rev-vdW-DF2//r²SCAN+rVV10 gives the reaction [C5H9O2]* + HfCl4 → Cl* + [C5H9O2]HfCl3* at a full inhibitor layer of pivalic acid (bound by tBuCOOH + OH* → C5H9O2* + H2O; 3.3 per nm²) on amorphous HfO2 with 6.7 OH per 100 Å² of surface (A = 1.19 nm² per cell) (remark: not checked against measurements; one patch of a glass that a learned potential made) a reaction energy to the adsorbed products, relative to the separated reactants of -0.98 eV. RPBE//r²SCAN+rVV10 gives the reaction Ru(acac)2(CO)2 → Ru(acac)2(CO)* + CO (Ru(acac)2(CO)2 = bis(acetylacetonato)dicarbonylruthenium) on TiN(111) with a full monolayer of O at the next-layer N lattice sites and 1/3 ML H bonded to O (A = 1.62 nm² per cell) (remark: not checked against measurements) a reaction energy to the adsorbed products, relative to the separated reactants of 1.92 eV, a reaction energy from the separated reactants to the separated products of 1.79 eV and a gaseous product desorption energy of -0.12 eV.